Compound  Symmetry  Case  Theory  Remark  Result
Mg2Sc2Ti  I4/mmm  -  DFT-r2SCAN  -  a-axis lattice constant 3.199 Å; unit cell dimension c 21.57 Å; calculated density 2.805 g cm⁻³; mean NN distance 3.056 Å
Al₂B₃In₃P₈  P222  +1% biaxial strain in the (010) plane  DFT-r2SCAN  -  a-axis lattice constant 5.270 Å; b lattice parameter 5.211 Å; unit cell dimension c 10.91 Å; calculated density 3.760 g cm⁻³; mean NN distance 2.185 Å; shortest P–neighbor distance in the first coordination shell 2.017 Å
Mg₂MoO₆Sc  C2/m  -  TM  doubtful: it includes the strain energy of another functional's geometry  formation enthalpy -2.60 eV per atom
InRuScTa  P4mm  -  PET-MAD-S 1.6 (machine-learned potential)  without LO-TO splitting  highest Γ-point phonon frequency 236 cm^-1